| Compound | Case | Method | Remark | Result |
|---|---|---|---|---|
| O-vacancy defect in a-In-Ga-Zn-O of metal composition In:Ga:Zn = 10:1:1 (atomic) | electron chemical potential at the CBM, ½O$_2$ as the reservoir | DD-PBE0 | a learned potential made the glass; not checked against measurements | standard deviation over samples of the lowest formation energy plus long-range migration barrier (charge +2) 0.22 eV |
| O-vacancy defect in a-In-Ga-Zn-O of metal composition In:Ga:Zn = 2:3:1 (atomic) | electron chemical potential at the CBM, ½O$_2$ as the reservoir | HISS | a learned potential made the glass; not checked against measurements | standard deviation over samples of the lowest formation energy plus long-range migration barrier (charge +2) 0.24 eV |
| hydrogen interstitial (H_i) in a-In-Ga-Zn-O with In:Ga:Zn = 3:1:2 | electron chemical potential at the CBM, ½H$_2$ as the reservoir | r2SCAN | a learned potential made the glass; the activation energy is too high, to judge by measurements | standard deviation over samples of the lowest formation energy plus long-range migration barrier (charge +1) 0.18 eV |
| hydrogen interstitial defect in a-Ga-Zn-O, Ga/Zn = 1/5 | electron chemical potential at the CBM, ½H$_2$ as the reservoir | HISS | a learned potential made the glass; the activation energy is too high, to judge by measurements | standard deviation over samples of the lowest formation energy plus long-range migration barrier (charge +1) 0.09 eV |
| an O vacancy in amorphous In-Ga-Zn oxide (In:Ga:Zn = 2:1:3) | Fermi level at the conduction band minimum, against ½O2 | HSE06 (relaxed in HSE06) | a learned potential made the glass; not checked against measurements | standard deviation over samples of the lowest formation energy plus long-range migration barrier (charge +2) 0.34 eV |
| hydrogen interstitial defect in a-In-Ga-O, In/Ga = 2/1 | electron chemical potential at the CBM, ½H$_2$ as the reservoir | DD-PBE0 | a learned potential made the glass; the activation energy is too high, to judge by measurements | standard deviation over samples of the lowest formation energy plus long-range migration barrier (charge +1) 0.08 eV |
| vacant O site in amorphous Ga$_2$O$_3$ | electron chemical potential at the CBM, ½O$_2$ as the reservoir | HSE06 (relaxed in HSE06) | a learned potential made the glass; not checked against measurements | standard deviation over samples of the lowest formation energy plus long-range migration barrier (charge +2) 0.31 eV |
| V_O defect in amorphous Ga-Zn oxide, Ga/Zn = 1/2 | electron chemical potential at the CBM, ½O$_2$ as the reservoir | r2SCAN | a learned potential made the glass; not checked against measurements | standard deviation over samples of the lowest formation energy plus long-range migration barrier (charge +2) 0.16 eV |
| hydrogen interstitial (H_i) in a-In-Ga-Zn-O with In:Ga:Zn = 3:2:1 | electron chemical potential at the CBM, ½H$_2$ as the reservoir | HSE06 (relaxed in HSE06) | a learned potential made the glass; the activation energy is too high, to judge by measurements | standard deviation over samples of the lowest formation energy plus long-range migration barrier (charge +1) 0.09 eV |
| hydrogen interstitial (H_i) in a-In-Ga-Zn-O with In:Ga:Zn = 2:1:1 | electron chemical potential at the CBM, ½H$_2$ as the reservoir | r2SCAN | a learned potential made the glass; the activation energy is too high, to judge by measurements | standard deviation over samples of the lowest formation energy plus long-range migration barrier (charge +1) 0.09 eV |
| O-vacancy defect in a-In-Ga-Zn-O of metal composition In:Ga:Zn = 4:1:1 (atomic) | electron chemical potential at the CBM, ½O$_2$ as the reservoir | HISS | a learned potential made the glass; not checked against measurements | standard deviation over samples of the lowest formation energy plus long-range migration barrier (charge +2) 0.33 eV |
| interstitial H in amorphous In-Ga oxide (In:Ga = 1:2) | Fermi level at the conduction band minimum, against ½H2 | HSE06 (relaxed in HSE06) | a learned potential made the glass; the activation energy is too high, to judge by measurements | standard deviation over samples of the lowest formation energy plus long-range migration barrier (charge +1) 0.09 eV |
| interstitial H in amorphous Ga-Zn oxide (Ga:Zn = 5:1) | Fermi level at the conduction band minimum, against ½H2 | r2SCAN | a learned potential made the glass; the activation energy is too high, to judge by measurements | standard deviation over samples of the lowest formation energy plus long-range migration barrier (charge +1) 0.12 eV |
| an O vacancy in amorphous In-Zn oxide (In:Zn = 2:1) | Fermi level at the conduction band minimum, against ½O2 | HSE06 (relaxed in HSE06) | a learned potential made the glass; not checked against measurements | standard deviation over samples of the lowest formation energy plus long-range migration barrier (charge +2) 0.14 eV |
| vacant O site in amorphous InGaZnO$_4$ | electron chemical potential at the CBM, ½O$_2$ as the reservoir | r2SCAN | a learned potential made the glass; not checked against measurements | standard deviation over samples of the lowest formation energy plus long-range migration barrier (charge +2) 0.22 eV |
| O-vacancy defect in a-In-Ga-Zn-O of metal composition In:Ga:Zn = 1:3:6 (atomic) | electron chemical potential at the CBM, ½O$_2$ as the reservoir | HSE06 (relaxed in HSE06) | a learned potential made the glass; not checked against measurements | standard deviation over samples of the lowest formation energy plus long-range migration barrier (charge +2) 0.39 eV |